DFT results

Crystal, Case, Functional, Remark, Length of the shortest ruthenium–ruthenium bond [Å], Largest bond length d(Ru–Ru) [Å], Length of the Ru-Cl bond to the adsorbed species [Å]
bare Ru(0001) surface, "surface Ru atom (bonded to 9 Ru, and to Cl of the adsorbate; level with the adsorbate-free surface's top heavy atom; one of 7 alike) beside reacted Si2Cl6 (split into ClSi (on Ru), 3 × Cl (on Ru) and Cl2Si (on Ru)), θ = 0.99 nm⁻²", r2SCAN+rVV10, other products may be lower, 2.56, 2.73, 2.46